{"compound": "Ti3Ir2NiInAl2", "space_group": "Amm2", "system": "neutral Al vacancy, 27-atom cell, from the pure elements", "method": "HSE06 hybrid DFT", "remark": "doubtful: it includes the strain energy of another functional's geometry", "defect formation energy [eV]": 3.67}
{"compound": "OsSi2", "space_group": "#64", "system": "Co_Os (site 1 of 2), sublattice concentration 1/16", "method": "GGA-PBEsol", "remark": "doubtful: the moment doesn't fit the electron count, so bands are partly filled on this k-mesh", "net spin moment of the cell [μB]": 0.803, "largest spin moment on one atom [μB]": 0.358}
{"compound": "Zr5In3", "space_group": "Fmmm", "method": "PET-OMAD-S (machine-learned potential)", "remark": "doubtful: it relaxed to a cell whose proportions differ from the given one's by over 8%", "bulk modulus [GPa]": 90}
{"compound": "CaZn2AlSi", "system": "(100) film, about 12 Å thick ({100} on the underlying tetragonal axes), with Sr for the outermost Ca", "method": "r2SCAN meta-GGA", "work function [eV]": 3.66}
{"compound": "(100) CaNiAgGe surface", "space_group": "#129", "system": "thickness t = 3.9 Å", "method": "r2SCAN meta-GGA", "density of states within about 0.2 eV of the Fermi level [states/eV per atom]": 0.643}
{"compound": "SrAu2In", "space_group": "P63/mmc", "system": "neutral In-on-Au antisite, 32-atom cell, from the pure elements", "method": "HSE06 hybrid DFT", "remark": "doubtful: it includes the strain energy of another functional's geometry", "defect formation energy [eV]": 0.47}
{"compound": "YPdGa2Al4", "space_group": "#123", "system": "V_Pd⁰, 32 atoms/cell", "method": "GGA-PBEsol", "density of states within about 0.4 eV of the Fermi level [states/eV per atom]": 0.257}
{"compound": "ilmenite CdSnO3", "system": "Cd_Sn⁰, 40-site supercell, all Δμ = 0 relative to the elemental phases", "method": "r2SCAN+D3(BJ)", "defect formation energy [eV]": 5.38}
{"compound": "Ga2AlBP4", "space_group": "#156", "system": "V_Ga⁰ (site 1 of 2), 32-site supercell, all Δμ = 0 relative to the elemental phases", "method": "PET-OMat-S (machine-learned potential)", "defect formation energy [eV]": 3.81}
{"compound": "KH3Cu2S2O10", "space_group": "#12", "system": "V_O⁰ (site 3 of 4), 36-site supercell, all Δμ = 0 relative to the elemental phases", "method": "AM05", "remark": "doubtful: it includes the strain energy of another functional's geometry", "defect formation energy [eV]": 2.92}
{"compound": "HfTaNbC3", "space_group": "#156", "system": "Si_C (site 5 of 6), sublattice concentration 1/24", "method": "r2SCAN meta-GGA", "remark": "doubtful: the result may have an error that comes from the set-up or the analysis", "mean distance from the doped site to its 6 nearest neighbours [Å]": 2.417}
{"compound": "AgCd2AlS4", "space_group": "#121", "method": "GGA-PBEsol", "remark": "doubtful", "mean electronic relative permittivity": 6.197, "long-wavelength refractive index (mean over directions)": 2.489}
{"compound": "Y4Sc2O9", "space_group": "#12", "system": "V_Sc⁰, 30 atoms/cell", "method": "HSE06 hybrid DFT", "calculated widest gap near the Fermi level [eV]": 3.044, "calculated gap between filled and empty levels [eV]": 2.259, "net spin moment of the cell [μB]": 1, "largest spin moment on one atom [μB]": 0.410}
{"compound": "SrCo2PAs", "space_group": "I4mm", "system": "(100) surface, 5.7 Å film", "method": "rMS-RPBEl", "density of states within about 0.2 eV of the Fermi level [states/eV per atom]": 0.540, "spin polarisation near the Fermi level [%]": -43.70, "largest spin moment on one atom [μB]": 0.853}
{"compound": "BaSr3O8", "space_group": "Fmmm", "method": "r2SCAN meta-GGA", "remark": "doubtful", "mean electron mass [electron masses]": 0.74}
{"compound": "Li6TaNb4VCo6Al6", "space_group": "P1", "method": "GGA-PBEsol", "transverse speed of sound in a polycrystal [km/s]": 3.728, "elastic Debye temperature [K]": 523.1}
{"compound": "La2Ni2Ga", "space_group": "P4/mbm", "system": "Co substituting for Ni, 1 in 12", "method": "GGA-PBEsol", "substitution energy [eV]": 0.55}
{"compound": "Sc2SbSe", "space_group": "#187", "method": "rev-vdW-DF2", "remark": "doubtful: it includes the strain energy of another functional's geometry", "energy of formation [eV per atom]": -1.30}
{"compound": "Mg5Zn", "space_group": "#47", "system": "Al_Zn, sublattice concentration 1/12", "method": "optB88-vdW", "remark": "doubtful: it includes the strain energy of another functional's geometry", "substitution energy [eV]": 0.20}
{"compound": "MnTe2", "space_group": "#164", "system": "2D sheet, layer count 1", "method": "DFT-LDA", "work function [eV]": 4.85}
{"compound": "3R-AgInO2", "system": "Cr_Ag, 25% Cr doping", "method": "LDA+U", "remark": "doubtful: the moment doesn't fit the electron count, so bands are partly filled on this k-mesh", "net spin moment of the cell [μB]": 4.815, "largest spin moment on one atom [μB]": 4.220}
{"compound": "MnPt3O8", "space_group": "R-3m", "system": "sheet, 2 layers", "method": "GAM", "remark": "not the ground state", "largest spin moment on one atom [μB]": 3.192}
{"compound": "Ca4GeS5", "space_group": "#79", "method": "PET-OMat-S (machine-learned potential)", "volume [Å³ per atom]": 23.1}
{"compound": "SrCuGe", "space_group": "#129", "system": "Ni_Cu, sublattice concentration 1/8", "method": "GGA-PBEsol", "density of states within about 0.4 eV of the Fermi level [states/eV per atom]": 0.550}
{"compound": "Nb2Ni2GeSi", "space_group": "#26", "method": "GGA-PBEsol", "density of states within about 0.4 eV of the Fermi level [states/eV per atom]": 0.619}
{"compound": "(10-10) PdAu3 surface", "space_group": "#194", "system": "thickness t = 9.8 Å", "method": "r2SCAN meta-GGA", "surface energy [J/m²]": 1.03}
{"compound": "MnPtSe2S2", "space_group": "#10", "method": "DFT-LDA", "remark": "not the ground state; doubtful: it includes the strain energy of another functional's geometry", "energy of formation [eV per atom]": -0.41}
{"compound": "In2Ga2SSe3", "space_group": "P3m1", "system": "neutral In vacancy (next to 1 In and 3 Se), 32-atom cell", "method": "r2SCAN+D3(BJ)", "mean outward shift of the defect site's first shell of neighbours [Å]": 0.170, "largest shift of a host atom [Å]": 1.446}
{"compound": "(100) MnPdP surface", "space_group": "#129", "system": "thickness t = 9.1 Å", "method": "DFT-LDA", "net moment [μB per atom]": 0.79}
{"compound": "Au2Ag2SnBi", "space_group": "I4mm", "method": "HSE03", "density of states within about 0.4 eV of the Fermi level [states/eV per atom]": 0.301}
{"compound": "Rb2ReFCl5", "space_group": "#107", "system": "S_Cl (site 1 of 2), sublattice concentration 1/20", "method": "HSE06 hybrid DFT", "lattice constant a [Å]": 7.250, "lattice constant c [Å]": 9.768, "mean distance from the doped site to its nearest neighbour [Å]": 2.087, "change in volume per atom [%]": -0.248}
{"compound": "Li2YO6I", "space_group": "#148", "method": "SevenNet-l3i5 (machine-learned potential)", "bulk modulus [GPa]": 110}